Within HSE06+D3(BJ), S_O near the a-HfO2/monolayer MoS2 interface (1.4 Å into the amorphous HfO2 from interface 2, at a site bonded to 3 Hf) (remark: one site in one model; a metastable level; a nearby site is lower; a lower state of another sort isn't counted; includes a wider rearrangement of the stack; its depth differs with its charge; this method missed its lab check; includes rebonding) is found to have a vertical trap level above EV of monolayer MoS2 for charge +4 to +3 of 1.80 eV, an E(q = +3, geometry of q = +4) − E(q = +3, relaxed geometry) of 0.70 eV and a ΔQ (+4/+3) of 11.1 amu^½ Å.